Calculated properties

Task: estimate the r²SCAN with semicore states result for an O atom (bonded to 4 In at 2.07 to 2.38 Å) in amorphous In-Ga-O with In:Ga = 3:1 (pristine, quenched model 7) (remark: such values missed their lab check; a learned potential made the glass).
Answer: nuclear quadrupole coupling constant C_Q of ¹⁷O -3.87 MHz

Task: estimate the LAK on r²SCAN geometries result for an O atom (bonded to 2 Ga and 1 Zn; 2.65 Å from the defect) at an O vacancy (charge 0; the missing O was bonded to 2 Ga and 2 Zn; nearest metals Ga at 1.3 Å, Zn at 1.8 Å, Zn at 2.0 Å, Ga at 2.4 Å and Ga at 3.2 Å) in amorphous mixed oxide of indium, gallium and zinc in the atomic proportions 1:2:1 (remark: such values missed their lab check; a learned potential made the glass; includes a lasting rearrangement of the glass).
Answer: nuclear quadrupole coupling constant C_Q of ¹⁷O 5.36 MHz

Q: What does HSE06 on r²SCAN geometries give for an O atom (bonded to 2 Ga and 2 Zn; 2.36 Å from the defect) at an O vacancy (charge +2; the missing O was bonded to 1 Ga and 2 Zn; nearest metals Zn at 1.9 Å, Ga at 2.4 Å, Zn at 2.4 Å, Ga at 2.7 Å and Zn at 2.8 Å) in amorphous Ga-Zn-O with Ga:Zn = 1:1 (remark: such values missed their lab check; a learned potential made the glass)?
A: The nuclear quadrupole coupling constant C_Q of ¹⁷O is -3.00 MHz.

Task: estimate the LAK on r²SCAN geometries result for an O atom (bonded to 2 In and 2 Ga; 2.82 Å from the defect) at interstitial H (charge -1; as H on metal; nearest metals Zn at 1.8 Å, In at 1.8 Å, Zn at 3.2 Å, Ga at 3.4 Å and Ga at 3.7 Å) in amorphous mixed oxide of indium, gallium and zinc in the atomic proportions 4:1:1 (remark: such values missed their lab check; a learned potential made the glass; usually not the lowest form at this charge; includes a lasting rearrangement of the glass).
Answer: nuclear quadrupole coupling constant C_Q of ¹⁷O -3.60 MHz

Q: What does LAK on r²SCAN geometries give for an O atom (bonded to 1 Ga and 3 Zn at 1.85 to 2.20 Å) in amorphous mixed oxide of indium, gallium and zinc in the atomic proportions 3:2:1 (pristine, quenched model 6) (remark: such values missed their lab check; a learned potential made the glass; the sign means little, as η is near 1)?
A: The nuclear quadrupole coupling constant C_Q of ¹⁷O is -3.04 MHz.

Task: estimate the LAK on r²SCAN geometries result for an O atom (bonded to 4 In; to 3 In without the defect; 2.80 Å from the defect) at an O vacancy with one H 2.3 Å away (charge -1; as H on metal; the missing O was bonded to 3 In; the metals nearest to the vacant site are In at 1.5 Å, In at 1.9 Å, In at 2.3 Å, In at 3.1 Å and In at 3.5 Å) in amorphous In-Ga-Zn oxide (In:Ga:Zn = 10:1:1) (remark: such values missed their lab check; a learned potential made the glass; it may ionize in a larger cell; metals trap two of the electrons, and in HSE06 such forms are almost never as stable as charge +1).
Answer: nuclear quadrupole coupling constant C_Q of ¹⁷O 2.78 MHz

Task: estimate the LAK on r²SCAN geometries result for an O atom (bonded to 2 Ga and 1 Zn; 2.58 Å from the defect) at an O vacancy (charge 0; the missing O was bonded to 3 Ga; nearest metals Ga at 1.4 Å, Ga at 1.6 Å, Ga at 2.0 Å, Ga at 2.8 Å and Zn at 3.1 Å) in amorphous Ga-Zn oxide (Ga:Zn = 5:1) (remark: such values missed their lab check; a learned potential made the glass).
Answer: nuclear quadrupole coupling constant C_Q of ¹⁷O 4.28 MHz

Task: estimate the r2SCAN meta-GGA result for an O atom (bonded to 3 Ga; 2.54 Å from the defect) at interstitial H (charge -1; as H on metal; nearest metals Ga at 1.6 Å, In at 2.1 Å, Ga at 3.0 Å, Ga at 3.0 Å and Ga at 3.3 Å) in amorphous In-Ga-O with In:Ga = 1:5 (remark: such values missed their lab check; a learned potential made the glass; usually not the lowest form at this charge).
Answer: nuclear quadrupole coupling constant C_Q of ¹⁷O 5.87 MHz and asymmetry parameter of the nuclear quadrupole interaction 0.24

Task: estimate the r2SCAN meta-GGA result for an O atom (bonded to 4 Zn; 3.74 Å from the defect) at interstitial H (charge +1; as a hydroxyl; nearest metals Zn at 2.3 Å, Zn at 2.4 Å, Zn at 2.5 Å, Zn at 2.6 Å and Zn at 3.1 Å) in amorphous In-Zn-O with In:Zn = 1:5 (remark: such values missed their lab check; a learned potential made the glass).
Answer: nuclear quadrupole coupling constant C_Q of ¹⁷O -3.44 MHz and asymmetry parameter of the nuclear quadrupole interaction 0.72

Task: estimate the HSE06 on r²SCAN geometries result for an O atom (bonded to 2 Ga and 2 Zn; 3.77 Å from the defect) at an O vacancy (charge +2; the missing O was bonded to 2 Ga and 1 Zn; nearest metals Zn at 1.9 Å, Ga at 1.9 Å, Ga at 3.0 Å, Zn at 3.3 Å and Ga at 3.5 Å) in amorphous Ga-Zn oxide (Ga:Zn = 2:1) (remark: such values missed their lab check; a learned potential made the glass).
Answer: nuclear quadrupole coupling constant C_Q of ¹⁷O -2.45 MHz

Q: What does LAK on r²SCAN geometries give for an O atom (bonded to 4 Zn at 1.91 to 1.99 Å) in amorphous In-Zn-O with In:Zn = 2:1 (pristine, quenched model 4) (remark: such values missed their lab check; a learned potential made the glass)?
A: The nuclear quadrupole coupling constant C_Q of ¹⁷O is -1.05 MHz.

Q: What does r²SCAN with semicore states give for an O atom (bonded to 2 In and 2 Zn at 1.95 to 2.14 Å) in amorphous In-Zn-O with In:Zn = 1:1 (pristine, quenched model 6) (remark: such values missed their lab check; a learned potential made the glass)?
A: The nuclear quadrupole coupling constant C_Q of ¹⁷O is 1.63 MHz.

Task: estimate the r2SCAN meta-GGA result for an O atom (bonded to 1 In and 3 Zn; 3.19 Å from the defect) at an O vacancy (charge 0; the missing O was bonded to 2 In and 2 Zn; nearest metals Zn at 1.8 Å, In at 2.2 Å, In at 2.2 Å, Zn at 2.4 Å and Zn at 3.1 Å) in amorphous In-Zn oxide (In:Zn = 1:3) (remark: such values missed their lab check; a learned potential made the glass; it may ionize in a larger cell; the sign means little, as η is near 1).
Answer: nuclear quadrupole coupling constant C_Q of ¹⁷O -1.93 MHz and asymmetry parameter of the nuclear quadrupole interaction 0.99

Task: estimate the HSE06 on r²SCAN geometries result for an O atom (bonded to 4 In; 2.62 Å from the defect) at an O vacancy (charge +2; the missing O was bonded to 4 In; nearest metals In at 2.5 Å, In at 2.5 Å, In at 2.5 Å, In at 2.7 Å and In at 3.5 Å) in amorphous In$_2$O$_3$ (remark: such values missed their lab check; a learned potential made the glass; the sign means little, as η is near 1).
Answer: nuclear quadrupole coupling constant C_Q of ¹⁷O -1.49 MHz

Q: What does HSE06 on r²SCAN geometries give for an O atom (bonded to 3 In; 2.99 Å from the defect) at an O vacancy (charge 0; the missing O was bonded to 4 In; nearest metals In at 1.9 Å, In at 2.3 Å, In at 2.5 Å, In at 2.7 Å and Zn at 3.1 Å) in amorphous In-Zn-O with In:Zn = 5:1 (remark: such values missed their lab check; a learned potential made the glass; it may ionize in a larger cell)?
A: The nuclear quadrupole coupling constant C_Q of ¹⁷O is 3.55 MHz.

Task: estimate the LAK on r²SCAN geometries result for an O atom (bonded to 2 In and 2 Ga at 1.93 to 2.22 Å) in amorphous In-Ga-O with In:Ga = 2:1 (pristine, quenched model 3) (remark: such values missed their lab check; a learned potential made the glass).
Answer: nuclear quadrupole coupling constant C_Q of ¹⁷O -2.18 MHz

Task: estimate the LAK on r²SCAN geometries result for an O atom (bonded to 1 In and 3 Ga; 3.73 Å from the defect) at an O vacancy (charge +2; the missing O was bonded to 3 In and 1 Ga; nearest metals In at 2.4 Å, In at 2.5 Å, In at 2.5 Å, Ga at 2.5 Å and Ga at 3.2 Å) in amorphous In-Ga-Zn oxide (In:Ga:Zn = 1:4:1) (remark: such values missed their lab check; a learned potential made the glass; includes a lasting rearrangement of the glass).
Answer: nuclear quadrupole coupling constant C_Q of ¹⁷O 1.90 MHz

Q: What does r²SCAN with semicore states give for an O atom (bonded to 2 Ga and 1 Zn at 1.89 to 1.94 Å) in amorphous In-Ga-Zn oxide (In:Ga:Zn = 1:3:6) (defect-free, quenched sample 6) (remark: such values missed their lab check; a learned potential made the glass)?
A: The nuclear quadrupole coupling constant C_Q of ¹⁷O is 5.49 MHz.

Task: estimate the r²SCAN with semicore states result for an O atom (bonded to 2 In and 1 Ga at 1.85 to 2.12 Å) in amorphous mixed oxide of indium, gallium and zinc in the atomic proportions 3:1:1 (pristine, quenched model 7) (remark: such values missed their lab check; a learned potential made the glass).
Answer: nuclear quadrupole coupling constant C_Q of ¹⁷O 4.22 MHz

Q: What does HSE06 on r²SCAN geometries give for an O atom (bonded to 1 In, 1 Ga and 2 Zn; 3.08 Å from the defect) at an O vacancy with one H 2.9 Å away (charge -1; as H on metal; the missing O was bonded to 2 In, 1 Ga and 1 Zn; the metals nearest to the vacant site are Ga at 1.6 Å, In at 1.9 Å, Zn at 2.3 Å, In at 2.3 Å and Zn at 3.0 Å) in amorphous In-Ga-Zn oxide (In:Ga:Zn = 2:1:1) (remark: such values missed their lab check; a learned potential made the glass; it may ionize in a larger cell; metals trap two of the electrons, and in HSE06 such forms are almost never as stable as charge +1)?
A: The nuclear quadrupole coupling constant C_Q of ¹⁷O is 2.61 MHz.

Task: estimate the LAK on r²SCAN geometries result for an O atom (bonded to 2 In and 2 Zn; 2.71 Å from the defect) at an O vacancy holding one H (charge +1; as H on metal; the missing O was bonded to 4 Zn; nearest metals Zn at 1.9 Å, Zn at 1.9 Å, Zn at 2.0 Å, Zn at 2.5 Å and Zn at 3.5 Å) in amorphous In-Zn-O with In:Zn = 1:2 (remark: such values missed their lab check; a learned potential made the glass).
Answer: nuclear quadrupole coupling constant C_Q of ¹⁷O 2.61 MHz

Task: estimate the r²SCAN with semicore states result for an O atom (bonded to 4 Zn at 1.96 to 2.00 Å) (the higher in coupling of 2 such) in amorphous Ga-Zn-O with Ga:Zn = 1:5 (pristine, quenched model 4) (remark: such values missed their lab check; a learned potential made the glass; the sign means little, as η is near 1).
Answer: nuclear quadrupole coupling constant C_Q of ¹⁷O -1.57 MHz

Task: estimate the HSE06 on r²SCAN geometries result for an O atom (neighbours Ga at 1.82 Å (which has 5 O), Ga at 1.85 Å (4 O), In at 2.09 Å (6 O); 3.66 Å from the defect) at interstitial H (charge -1; as H on metal; nearest metals Ga at 1.5 Å, Ga at 1.9 Å, Ga at 2.8 Å, In at 3.0 Å and Ga at 3.1 Å) in amorphous In-Ga-O with In:Ga = 1:2 (remark: such values missed their lab check; a learned potential made the glass; usually not the lowest form at this charge).
Answer: nuclear quadrupole coupling constant C_Q of ¹⁷O 5.02 MHz and asymmetry parameter of the nuclear quadrupole interaction 0.36

Task: estimate the r²SCAN with semicore states result for an O atom (bonded to 1 Ga and 3 Zn at 1.89 to 2.09 Å) (the highest in coupling of 3 such) in amorphous Ga-Zn-O with Ga:Zn = 1:2 (pristine, quenched model 5) (remark: such values missed their lab check; a learned potential made the glass).
Answer: nuclear quadrupole coupling constant C_Q of ¹⁷O 3.15 MHz